{"compound": "BaPd₂P₄", "space_group": "I4/mmm", "method": "rVV10", "density of states within about 0.2 eV of the Fermi energy [states/eV per atom]": 0.295}
{"compound": "ZrNb₄Mn₅", "space_group": "P4/mmm", "system": "(101) face, film thickness 11.9 Å", "method": "DFT (r2SCAN)", "density of states within about 0.2 eV of the Fermi energy [states/eV per atom]": 0.496, "spin polarisation in the vicinity of the Fermi level [%]": -10.05, "highest spin moment of any atom [μ_B]": 3.887}
{"compound": "Ag₃Sn", "system": "(100) thin film, t_film ≈ 9 Å, surface ∥ parent {11-20}_hex, Pd replacing the outermost Ag", "method": "DFT (PBEsol)", "remark": "doubtful", "density of states within about 0.2 eV of the Fermi energy [states/eV per atom]": 0.383}
{"compound": "BaFeSi₃", "system": "(100) thin film, thickness: approx. 8 Å, indexing: ordered cell", "method": "DFT (r2SCAN)", "density of states within about 0.2 eV of the Fermi energy [states/eV per atom]": 0.430, "spin polarisation in the vicinity of the Fermi level [%]": -35.73, "highest spin moment of any atom [μ_B]": 2.684}
{"compound": "Y5InTe4", "space_group": "I4/m", "system": "(001) surface, 9.1 Å film", "method": "DFT (r2SCAN)", "density of states within about 0.2 eV of the Fermi energy [states/eV per atom]": 0.374}
{"compound": "Ta₂MnFe", "space_group": "P4/mmm", "system": "(110) face, film thickness 6.4 Å", "method": "hybrid DFT (HSE06)", "density of states within about 0.2 eV of the Fermi energy [states/eV per atom]": 0.416, "spin polarisation in the vicinity of the Fermi level [%]": -18.23, "highest spin moment of any atom [μ_B]": 3.605}
{"compound": "Y₄PdAg₂Ga", "space_group": "R3̄m", "system": "(101̄0) face, film thickness 4.3 Å", "method": "DFT (PBEsol)", "density of states within about 0.2 eV of the Fermi energy [states/eV per atom]": 1.099}
{"compound": "CuSn4", "space_group": "P4/nbm", "method": "hybrid DFT (HSE06)", "density of states within about 0.2 eV of the Fermi energy [states/eV per atom]": 0.376}
{"compound": "RuRh₂", "space_group": "I4/mmm", "system": "(001) face, film thickness 11.3 Å", "method": "MS-PBEl", "density of states within about 0.2 eV of the Fermi energy [states/eV per atom]": 1.089}
{"compound": "NbCuAl", "space_group": "I4mm", "system": "(100) surface, 5.7 Å film", "method": "HISS", "density of states within about 0.2 eV of the Fermi energy [states/eV per atom]": 0.320}
{"compound": "ordered Sn₀.₅Ge₀.₅", "space_group": "Pmma", "system": "(001) face, H-terminated 18.5 Å slab", "method": "DFT-LDA", "density of states within about 0.2 eV of the Fermi energy [states/eV per atom]": 0.046, "γ (relative to bulk and molecular H₂) [J m-2]": 0.519}
{"compound": "IrCo₂NiGa₄", "space_group": "R3̄m", "system": "(101̄0) face, film thickness 4.7 Å", "method": "DFT (PBEsol)", "density of states within about 0.2 eV of the Fermi energy [states/eV per atom]": 0.662, "spin polarisation in the vicinity of the Fermi level [%]": -13.88, "highest spin moment of any atom [μ_B]": 0.675}
{"compound": "Rh2B", "space_group": "Pnma", "system": "(010) surface, 3.8 Å film", "method": "vdW-DF-cx", "density of states within about 0.2 eV of the Fermi energy [states/eV per atom]": 1.458}
{"compound": "Ti3Cu2", "space_group": "I4/mmm", "system": "(110) surface, 8.7 Å film", "method": "HISS", "density of states within about 0.2 eV of the Fermi energy [states/eV per atom]": 0.643}
{"compound": "YCo₂BGe", "space_group": "I4mm", "system": "(100) face, film thickness 7.4 Å", "method": "hybrid DFT (HSE06)", "density of states within about 0.2 eV of the Fermi energy [states/eV per atom]": 0.299}
{"compound": "HfTa₃WC₅", "space_group": "I4mm", "system": "(110) face, film thickness 8.9 Å", "method": "rev-vdW-DF2", "density of states within about 0.2 eV of the Fermi energy [states/eV per atom]": 0.329}